First-principles data

Within mBEEF, NaGaSi in P6₃/mmc is found to have a calculated smallest valence-to-conduction band gap at the same k-point of 0.842 eV.